| Crystal | Space group | System | Theory | Remark | Result |
|---|---|---|---|---|---|
| YZr2Rh4Zn | R-3m | on the lattice of ScZr2Rh4Zn | TM | - | density of states within about 0.2 eV of the Fermi level 0.682 states/eV per atom |
| InNbO<sub>4</sub> | P-1 | - | HSE06 | - | computed band gap 4.18 eV |
| TiNi4Zn2Ge | P4/mmm | P4/mmm order with 33% unlike pairs | HSE06 | doubtful: it includes the strain energy of another functional's geometry | energy relative to the P4/mmm order with 100% unlike pairs -54.63 meV/atom |
| W<sub>3</sub>TiS<sub>7</sub>Te | P3m1 | - | HSE06+D3(BJ) | doubtful: it includes the strain energy of another functional's geometry | formation energy -0.93 eV per atom |
| AgCu<sub>2</sub>In<sub>5</sub> | Cm | under biaxial strain of -2.4% in the (001) plane | r2SCAN | - | longest distance from Ag to its first shell of neighbours 3.086 Å; strain normal to the (001) plane 4.603 % |
| Nb5MoRu4 | P4/mmm | - | r2SCAN | - | volume 16.0 Å³ per atom |
| ordered PbMg<sub>3</sub>Se<sub>2</sub>Te<sub>1.5</sub>S<sub>0.5</sub> | Fmm2 | - | HSE06 | - | volume 31.3 Å³ per atom |
| Hf<sub>6</sub>FeGa<sub>2</sub> | P-62m | external pressure of 8 GPa | TPSS | - | computed band gap 0.00 eV |
| Cr<sub>2</sub>O | Pbcn | lattice fixed to that of Cr<sub>2</sub>N | PBEsol | - | elastic Debye temperature 549.1 K |
| Pt<sub>2</sub>Ti<sub>3</sub>Si<sub>4</sub> | P3m1 | - | HSE06 | - | formation energy -0.50 eV per atom |
| NaBaAgHfS<sub>4</sub> | P-42c | - | PBEsol | - | formation energy -1.33 eV per atom |
| Bi3Sb2Te2 | C2/m | - | r2SCAN | - | formation energy -0.04 eV per atom |
| In<sub>4</sub>NP<sub>2</sub>Sb | Pm | - | LDA | - | density of states within about 0.2 eV of the Fermi level 0.187 states/eV per atom |
| ordered Cd<sub>0.75</sub>Mg<sub>0.25</sub>S<sub>0.5</sub>Te<sub>0.5</sub> | Pmm2 | under biaxial strain of -0.8% in the (100) plane | r2SCAN | - | volume 29.1 Å³ per atom |
| ordered Mg<sub>0.2</sub>Zn<sub>0.8</sub>Se | I4/mmm | - | PET-OMat-S (machine-learned potential) | - | lowest optical phonon at the zone centre (negative if imaginary) -56.02 cm⁻¹ |
| CdAsI | P2<sub>1</sub>/m | under biaxial strain of -1.5% in the (001) plane | LDA | - | volume 30.6 Å³ per atom |